crystal, case, method, remark, result
Cl-covered Si(100)-p(2×1) with all dimers doubly occupied (one Cl per dimer Si), "surface Cl atom (with no bond; accepting an H bond from O; 1.0 Å below the adsorbate-free surface's top heavy atom) beside reacted BuPO3H2 (bonded to the surface, from which Cl came loose), coverage 0.42 per nm²", r2SCAN+rVV10, other products may be lower, acceptor···H separation in the H bond accepted from O–H 2.02 Å
"hydroxylated α-Al2O3(0001), with 15.3 bridging OH per nm²", "Cl atom (bonded to Al; accepting an H bond from O; Cl-Al 2.15 Å; one of 2 alike) of intact adsorbed Al2Cl6, coverage 0.73 per nm²", r2SCAN+rVV10, "partly dissociated, with a bond stretched by over 18%", acceptor···H separation in the H bond accepted from O–H 2.29 Å; z − z(top heavy atom of the adsorbate-free surface) 3.0 Å